First-principles data

MnSiF6·6H2O (P-3) was studied in r2SCAN+U+rVV10, where its 2p-projected electron count per O site in the occupied bands equals 5.1, its mean energy of the filled oxygen 2p states measured from the valence band edge equals -5.02 eV, its 2p-projected electron count per F site in the occupied bands equals 5.6 and its mean energy of the filled fluorine 2p states measured from the valence band edge equals -5.21 eV.
ScHfAu2 (P4/mmm) was studied in DFT (r2SCAN), where its real part of the relative permittivity at 633 nm equals -3.1 and its Im(ε) at 633 nm equals 8.8.
Within DFT (r2SCAN), Ag2Pd3Se6 (C2/m) is found to have an interband part of Im ε(ω) at a photon energy of 3 eV of 5.6 and an interband part of Im ε(ω) at a photon energy of 5 eV of 4.7.
Within DFT (r2SCAN), Zr2Ag4Zn3 (Fmmm) (remark: elastically unstable) is found to have an elastic tensor component C44 of 63.0 GPa, an elastic tensor component C55 of -1.2 GPa and an elastic tensor component C66 of 59.1 GPa.